Calculated properties

## Sr₂Pt₂Sn intermetallic [#71]
PBEsol results
electrical resistivity at 300 K: 31.8 μΩ-cm

## NiAl [P3m1]
r2SCAN results
electrical resistivity at 300 K: 15.8 μΩ-cm
expt.: NiAl (β, Pm-3m): resistivity 8.4 μΩ cm (298 K)

## rhodium aluminide (RhAl) [#123]
r2SCAN results
electrical resistivity at 300 K: 4.1 μΩ-cm

## HfNbCSn [#187], lattice parameters set to VNbCSn values
PBEsol results
electrical resistivity at 300 K: 26.2 μΩ-cm

## Y₂SiSe [#166], lattice parameters set to Sc₂SiSe values
r2SCAN results
electrical resistivity at 300 K: 23.0 μΩ-cm

## HfTaNbC₃ (hafnium tantalum niobium carbide) [#164]
r2SCAN results
electrical resistivity at 300 K: 28.6 μΩ-cm

## MgNi₂Al intermetallic [#225]
r2SCAN results
electrical resistivity at 300 K: 4.7 μΩ-cm

## Ta₅W₃ intermetallic [#65]
PBEsol results
electrical resistivity at 300 K: 9.9 μΩ-cm